| Formula | Symmetry | Case | Method | Remark | Result |
|---|---|---|---|---|---|
| tetragonal gold indium germanide Au$_5$InGe | P4/mmm, no. 123 | silicon atom occupying an indium lattice site, 1 out of 4 | r2SCAN+SOC | doubtful: it includes the strain energy of another functional's geometry | substitution energy 1.19 eV |
| rhombohedral vanadium aluminum carbide V$_5$Al$_2$C$_3$ | R$\bar{3}$m, no. 166 | neutral vacant carbon site (site 2 of 2), 40-atom supercell | r2SCAN meta-GGA | - | average outward displacement of the defect's nearest neighbors 0.021 angstrom; largest host-atom relaxation distance 0.059 angstrom |
| monoclinic zirconium tantalum selenide Zr$_2$TaSe$_6$ | C2/m, no. 12 | 2D sheet, 1L | HSE06+D3(BJ) | doubtful: it includes the strain energy of another functional's geometry | formation energy -1.12 eV per atom |
| tetragonal Mg-Mo-Ir compound MgMoIr$_2$ | P4/mmm, no. 123 | tungsten atom occupying a molybdenum lattice site, 1 out of 8 | r2SCAN meta-GGA | - | lattice parameter a 2.864 angstrom; length of lattice vector c 7.266 angstrom; average nearest-neighbor distance at the 12-coordinate dopant site 2.751 angstrom; atomic volume change ΔΩ/Ω$_0$ 0.099 % |
| orthorhombic strontium copper bismuth sulfide SrCuBiS$_3$ | Cmcm, no. 63 | neutral copper-on-strontium antisite defect, 36-atom supercell | DD-r2SCANH | - | computed largest spacing between adjacent energy levels near the Fermi level 1.108 eV; computed highest occupied to lowest unoccupied eigenvalue gap 1.103 eV; total spin magnetic moment of the cell 1 μB; highest spin moment of any atom 0.365 μB |
| MnCo5Ga2 | I4/mmm | (100) surface, 10.0 Å film | HSE06 hybrid DFT | - | computed bandgap energy 0.00 eV |
| hexagonal Ca$_3$NSb | P6$_3$/mmc, no. 194 | silicon atom occupying an antimony lattice site, 1 out of 6 | DFT-LDA | doubtful | total spin magnetic moment of the cell 0.003 μB; highest spin moment of any atom 0.000 μB |
| orthorhombic Mg-Pd-Al compound Mg$_2$Pd$_5$Al | Pbam, no. 55 | - | PET-OMat-S (machine-learned potential) | - | bulk modulus B 124 GPa |
| rhombohedral ordered Ga$_{0.25}$Al$_{0.75}$As | R3m, no. 160 | neutral vacant arsenic site (site 2 of 4), -2% biaxial strain in the (0001) plane (cubic {111}), 32-atom supercell, referenced to the pure elements | DFT (PBEsol) | - | ΔE$_f$ 3.49 eV |
| orthorhombic barium magnesium sulfide BaMg$_2$S$_3$ | Immm, no. 71 | (010) facet, 10.3 Å thick | HSE06 hybrid DFT | - | nearest-neighbor distance averaged over all atoms 2.583 angstrom; film thickness (nucleus to nucleus) 8.085 angstrom; minimum atomic pair distance r$_{min}$ 2.427 angstrom |
| monoclinic cadmium zinc sulfide CdZn$_5$S$_6$ | Cm, no. 8 | neutral zinc-on-cadmium antisite defect, 48-atom supercell | DFT (PBEsol) | - | computed largest spacing between adjacent energy levels near the Fermi level 1.872 eV; computed highest occupied to lowest unoccupied eigenvalue gap 1.872 eV |
| orthorhombic Mg-Y-Au compound Mg$_2$YAu | Cmcm, no. 63 | (001) facet, 12.0 Å thick | r2SCAN meta-GGA | - | surface formation energy 1.03 J/m² |
| tetragonal V-Ru-Ga compound VRuGa | I4mm, no. 107 | (100) facet, 10.5 Å thick | r2SCAN+SOC | doubtful: it includes the strain energy of another functional's geometry | surface formation energy 2.43 J/m² |
| rhombohedral indium gallium zinc oxide InGaZnO$_4$ | R3m, no. 160 | gold atom occupying an indium lattice site, 1 out of 4 | BLYP | - | total spin magnetic moment of the cell 1.999 μB; highest spin moment of any atom 0.847 μB |
| Y5P4S | - | (100) film, about 9 Å thick ({310} on the underlying cubic axes) | DFT (PBEsol) | - | electron work function 3.54 eV |
| MgZrRuRh | P4mm | - | HSEsol | - | electronic DOS in a window of about ±0.4 eV centered on the Fermi energy 0.324 states/eV per atom |
| cubic iridium palladium silicide IrPdSi | F$\bar{4}$3m, no. 216 | - | DFT (PBEsol) | - | electronic DOS in a window of about ±0.4 eV centered on the Fermi energy 0.371 states/eV per atom |
| Co4NiCu | P-6 | neutral Cu vacancy, 36-atom cell, from the pure elements | MACE-MPA-0 (machine-learned potential) | - | ΔE$_f$ 1.32 eV |
| monoclinic yttrium scandium indium selenide Y$_2$ScIn$_3$Se$_6$ | C2/m, no. 12 | (010) facet, 6.0 Å thick | DFT-LDA | - | electron affinity χ 3.78 eV |
| monoclinic Nb$_3$CN$_2$ | P2$_1$, no. 4 | arsenic atom occupying a nitrogen lattice site (site 1 of 2), 1 out of 8 | r2SCAN+SOC | - | substitution energy 4.78 eV |
| Pt2CuAl | I4/mmm | - | r2SCAN meta-GGA | - | electronic DOS in a window of about ±0.4 eV centered on the Fermi energy 0.240 states/eV per atom |
| monoclinic SnGeSSe$_3$ | P2$_1$/m, no. 11 | - | r2SCAN+D3(BJ)-ATM | - | effective mass of electrons 0.38 m_0 |
| K2NbSnO6 | Fm-3m | neutral Sn vacancy, 40-atom cell, from the pure elements | r2SCAN meta-GGA | - | ΔE$_f$ 9.33 eV |
| tetragonal tantalum nitride Ta$_4$N$_5$ | I4/m, no. 87 | - | DFT (PBEsol) | - | electronic DOS in a window of about ±0.2 eV centered on the Fermi energy 0.171 states/eV per atom |
| orthorhombic Ca-Ir-Zn compound CaIrZn$_2$ | Cmcm, no. 63 | - | HSEsol+SOC | - | volume per atom 19.0 A^3/atom |
| orthorhombic La-Co-Al compound LaCoAl | Pbcm, no. 57 | (100) facet, 16.7 Å thick | r2SCAN meta-GGA | - | nearest-neighbor distance averaged over all atoms 2.569 angstrom; film thickness (nucleus to nucleus) 15.25 angstrom; minimum atomic pair distance r$_{min}$ 2.464 angstrom |
| Sc6IrTe2 | P-62m | - | PET-OMAD-S (machine-learned potential) | - | volume per atom 21.3 A^3/atom |
| monoclinic silver gold chloride AgAuCl$_4$ | C2/c, no. 15 | - | rVV10 | - | harmonic mean of the directional hole effective masses 1.250 m_0 |
| rhombohedral niobium gold carbide Nb$_2$AuC | R3m, no. 160 | - | PET-OMat-S (machine-learned potential) | - | C$_{44}$ 58.82 GPa; polycrystalline Poisson's ratio ν (Hill average) 0.338; longitudinal wave speed c$_L$ in a polycrystal 4.906 km s⁻¹; polycrystalline shear wave velocity 2.426 km s⁻¹; Debye temperature from elastic constants 326.8 K |
| cubic Cu$_6$YO$_8$Cl | Fm$\bar{3}$m, no. 225 | - | PBEsol+DMFT | - | highest long-lived on-site d-electron moment in the paramagnetic (PM) phase 0.426 μB; maximum instantaneous local moment of a d shell 0.894 μB |
| rhombohedral potassium scandium selenide KScSe$_2$ | R$\bar{3}$m, no. 166 | neutral hydrogen interstitial, 28-atom supercell, referenced to the pure elements | optB88-vdW | doubtful: it includes the strain energy of another functional's geometry | ΔE$_f$ 1.73 eV |
| tetragonal calcium indium antimonide Ca$_4$InSb | P4/mmm, no. 123 | neutral antimony-on-calcium antisite defect, 24-atom supercell, referenced to the pure elements | HSE06 hybrid DFT | doubtful: it includes the strain energy of another functional's geometry | ΔE$_f$ 0.52 eV |